With rev-vdW-DF2, we obtain for the reaction Rh(CH2CHCHCH2)(Cp)* → Rh(CH2CHCCH2)(Cp)* + H* on Rh(211) precovered with 11.2 H per nm² (periodic surface cell of 1.78 square nanometres) a C-H separation at the saddle point for the dissociating bond of 1.48 angstrom, a magnitude of the TS imaginary frequency with the slab atoms held fixed of 695 cm^-1, a net Bader charge on the adsorbate in the activated complex of -0.04 e and an E_ZPE(TS) − E_ZPE(IS) of -0.15 eV.

With rev-vdW-DF2, we obtain for CHCC(a) → CCC(a) + H(a) on the Mo(111) facet a C-H separation at the saddle point for the dissociating bond of 1.56 angstrom, a magnitude of the TS imaginary frequency with the slab atoms held fixed of 815 cm^-1, a net Bader charge on the adsorbate in the activated complex of -2.18 e and an E_ZPE(TS) − E_ZPE(IS) of -0.11 eV.

Calculations on the elementary step hfac* → CF₃C(O)CC(CF₃)O* + H* over Ir(111) (hfac: hexafluoroacetylacetonate) with rev-vdW-DF2 yield a C-H separation at the saddle point for the dissociating bond of 1.54 angstrom, a magnitude of the TS imaginary frequency with the slab atoms held fixed of 864 cm^-1, a net Bader charge on the adsorbate in the activated complex of -1.08 e and an E_ZPE(TS) − E_ZPE(IS) of -0.17 eV.

Calculations on the reaction Ru(tmm)* + O* → Ru(CH2C(CH)CH2)* + OH* on Ru(10-11) (tmm: trimethylenemethane) with rev-vdW-DF2 yield a C-H separation at the saddle point for the dissociating bond of 1.48 angstrom, a H–O distance in the transition state, forming bond of 1.20 angstrom, a magnitude of the TS imaginary frequency with the slab atoms held fixed of 1471 cm^-1, a net Bader charge on the adsorbate in the activated complex of -1.08 e and an E_ZPE(TS) − E_ZPE(IS) of -0.18 eV.

With rev-vdW-DF2, we obtain for loss of one H atom from adsorbed CH₂CHCHCH to the surface, forming CHCHCHCH* and H*, on Si-terminated TiSi₂ (C54) (111) (remark: the surface itself rearranges) a C-H separation at the saddle point for the dissociating bond of 1.50 angstrom, a magnitude of the TS imaginary frequency with the slab atoms held fixed of 713 cm^-1, a net Bader charge on the adsorbate in the activated complex of -2.03 e and an E_ZPE(TS) − E_ZPE(IS) of -0.15 eV.

With rev-vdW-DF2, we obtain for the reaction CH3N(CH3)CH2CHN(CH3)CH3* → CH3N(CH3)CHCHN(CH3)CH3* + H* on Ni-terminated δ-Ni2Si(100) (axes b < a < c) a C-H separation at the saddle point for the dissociating bond of 1.49 angstrom, a magnitude of the TS imaginary frequency with the slab atoms held fixed of 895 cm^-1, a net Bader charge on the adsorbate in the activated complex of 0.02 e and an E_ZPE(TS) − E_ZPE(IS) of -0.20 eV.